First-principles data

With DFT (PBEsol), we obtain for BiAlSb$_{2}$ [P-4m2] (remark: doubtful: the cell is unstable against strain in DFT) an elastic stiffness coefficient c$_{11}$ of 51.43 GPa, an elastic stiffness coefficient c$_{12}$ of 28.39 GPa, an elastic stiffness coefficient c$_{13}$ of 38.68 GPa, an elastic stiffness coefficient c$_{33}$ of 64.97 GPa and an elastic stiffness coefficient c$_{44}$ of -20.91 GPa. Calculations on LiMgAs [Pnma] with DFT (PBEsol) yield a hole eff. mass (directional harmonic avg.) of 0.301 mₑ, a VRH shear modulus G of 35.75 GPa and a polycrystalline Young's modulus (Hill) of 85.52 GPa.